formula  symmetry  system  method  remark  result
TaMoCo6  P4/mmm  -  DFT-PBE  -  average DOS within approximately ±0.2 eV of the Fermi level 0.944 states/eV per atom
Bi3InN4  Pm-3m  -  DFT-PBE  -  average DOS within approximately ±0.2 eV of the Fermi level 0.195 states/eV per atom
CoAl3  No. 166  -  AM05  -  average DOS within approximately ±0.2 eV of the Fermi level 0.529 states/eV per atom; mean Fermi speed 4.809 10⁵ m/s; spin polarisation near the Fermi level -16.15 %; highest spin magnetic moment among all atomic sites 0.401 μ_B
α-LaC2  -  -  DFT-PBE  -  average DOS within approximately ±0.2 eV of the Fermi level 0.350 states/eV per atom; mean Fermi speed 7.094 10⁵ m/s; direction-averaged ωp 5.604 eV; basal-plane Drude plasma energy ħω_p 5.165 eV; Drude ħω_p (c-axis component) 6.392 eV; ρ × λ (directional average) 12.53 10⁻¹⁶ Ω m²
MoReS2Se2  -  two-dimensional (2D) nanosheet  WC  -  average DOS within approximately ±0.2 eV of the Fermi level 0.473 states/eV per atom
Mg4VN4  P-43m  -1.2% biaxial strain in the (110) plane  optB88-vdW  -  average DOS within approximately ±0.2 eV of the Fermi level 0.314 states/eV per atom; spin polarisation near the Fermi level 99.92 %; highest spin magnetic moment among all atomic sites 0.982 μ_B
FePtNi6  No. 123  +2.25% shear strain between [100] and [001]  DFT-r2SCAN  -  average DOS within approximately ±0.2 eV of the Fermi level 0.963 states/eV per atom; spin polarisation near the Fermi level -66.98 %; highest spin magnetic moment among all atomic sites 3.099 μ_B
Se  C2/m  -  LAK  doubtful  average DOS within approximately ±0.2 eV of the Fermi level 0.116 states/eV per atom
TiSi2  No. 225  -  DFT-PBE  -  average DOS within approximately ±0.2 eV of the Fermi level 1.060 states/eV per atom; mean Fermi speed 3.720 10⁵ m/s; spin polarisation near the Fermi level 15.76 %; highest spin magnetic moment among all atomic sites 0.246 μ_B
ordered Hg0.5Zn0.5Te  No. 166  -  DFT-r2SCAN  -  average DOS within approximately ±0.2 eV of the Fermi level 0.561 states/eV per atom; mean Fermi speed 5.992 10⁵ m/s
CsCl-type LiMg  -  -  WC  -  average DOS within approximately ±0.2 eV of the Fermi level 0.411 states/eV per atom; mean Fermi speed 8.948 10⁵ m/s
Mn3Co3GaSi  P4mm  -  optB86b-vdW  -  average DOS within approximately ±0.2 eV of the Fermi level 0.853 states/eV per atom; spin polarisation near the Fermi level 0.59 %; highest spin magnetic moment among all atomic sites 2.050 μ_B
VSnS4  P-3m1  +2% uniaxial strain along [1-100], other dimensions held  PBE+D3(BJ)  -  average DOS within approximately ±0.2 eV of the Fermi level 0.346 states/eV per atom; spin polarisation near the Fermi level 89.45 %; highest spin magnetic moment among all atomic sites 1.141 μ_B; energy relative to the unstrained structure 3.127 meV/atom; uniaxial stress (tension positive) 2.504 GPa
Fe2NF  No. 115  at 5 GPa  DFT (LDA)  -  average DOS within approximately ±0.2 eV of the Fermi level 0.899 states/eV per atom; mean Fermi speed 2.269 10⁵ m/s; spin polarisation near the Fermi level -60.83 %; highest spin magnetic moment among all atomic sites 1.510 μ_B
CoMnCTe  No. 31  -  DFT-r2SCAN  -  average DOS within approximately ±0.2 eV of the Fermi level 0.431 states/eV per atom; spin polarisation near the Fermi level -12.38 %; highest spin magnetic moment among all atomic sites 2.556 μ_B
HgGeAsBi  No. 160  -  rSCAN  -  average DOS within approximately ±0.2 eV of the Fermi level 0.540 states/eV per atom; mean Fermi speed 3.555 10⁵ m/s
Mo2Ru2CP3  No. 156  -  DFT-PBE  -  average DOS within approximately ±0.2 eV of the Fermi level 0.669 states/eV per atom
WP  P-6m2  -  DFT (LDA)  -  average DOS within approximately ±0.2 eV of the Fermi level 0.368 states/eV per atom; mean Fermi speed 6.996 10⁵ m/s
MnPd2Li  No. 225  on the lattice of MnPd2Sb  PBE+D2  -  average DOS within approximately ±0.2 eV of the Fermi level 0.297 states/eV per atom; spin polarisation near the Fermi level -10.86 %; highest spin magnetic moment among all atomic sites 4.096 μ_B
Ag3Sn4  No. 38  on the lattice of Ag3In4  DFT-PBE  -  average DOS within approximately ±0.2 eV of the Fermi level 0.440 states/eV per atom
LiMg2Tl  No. 225  -  PBE+D3  -  average DOS within approximately ±0.2 eV of the Fermi level 0.292 states/eV per atom; mean Fermi speed 7.286 10⁵ m/s
TiVP2S6  -  two-dimensional (2D) nanosheet, +0.8% biaxial strain in its plane  DFT-PBE  doubtful  average DOS within approximately ±0.2 eV of the Fermi level 0.277 states/eV per atom; spin polarisation near the Fermi level -99.73 %; highest spin magnetic moment among all atomic sites 1.799 μ_B
CrFe2Ni  No. 99  -  DFT-PBE  -  average DOS within approximately ±0.2 eV of the Fermi level 0.872 states/eV per atom; mean Fermi speed 3.163 10⁵ m/s; spin polarisation near the Fermi level -6.01 %; highest spin magnetic moment among all atomic sites 2.342 μ_B; direction-averaged ωp 5.120 eV; basal-plane Drude plasma energy ħω_p 5.485 eV
RhCo4Ag  P-6  +4.5% biaxial strain in the (10-10) plane, other dimensions held  DFT-PBEsol  -  average DOS within approximately ±0.2 eV of the Fermi level 1.000 states/eV per atom; spin polarisation near the Fermi level -68.85 %; highest spin magnetic moment among all atomic sites 1.909 μ_B
Ba2NiMoSe6  Fm-3m  at 6 GPa  DFT-PBEsol  -  average DOS within approximately ±0.2 eV of the Fermi level 0.802 states/eV per atom
Hf2NbO6  No. 164  -  LAK  -  average DOS within approximately ±0.2 eV of the Fermi level 0.683 states/eV per atom
Ba2NaRuO6  No. 225  -  DFT-PBE  -  average DOS within approximately ±0.2 eV of the Fermi level 0.505 states/eV per atom; spin polarisation near the Fermi level 49.57 %; highest spin magnetic moment among all atomic sites 0.420 μ_B; GH 41.13 GPa; Hill Young's modulus EH 105.6 GPa; second-order elastic constant C11 146.6 GPa
Cd3O2Se  P-3m1  -  DFT-PBEsol  -  average DOS within approximately ±0.2 eV of the Fermi level 0.137 states/eV per atom
MnFeSe2  No. 164  -0.8% uniaxial strain along [0001]  optB88-vdW  doubtful  average DOS within approximately ±0.2 eV of the Fermi level 0.422 states/eV per atom; spin polarisation near the Fermi level 27.87 %
TiMoS2Se2  No. 156  on the lattice of WMoS2Se2  DFT (LDA)  -  average DOS within approximately ±0.2 eV of the Fermi level 0.288 states/eV per atom
Mo2Co  Fm-3m  -  DFT-PBE  not the ground state  average DOS within approximately ±0.2 eV of the Fermi level 1.397 states/eV per atom; mean Fermi speed 3.172 10⁵ m/s; spin polarisation near the Fermi level 4.24 %
TiMo7  No. 10  +5.4% shear strain between [100] and [010]  DFT-PBE  -  average DOS within approximately ±0.2 eV of the Fermi level 0.568 states/eV per atom; energy relative to the unstrained structure 17.63 meV/atom; shear stress 6.433 GPa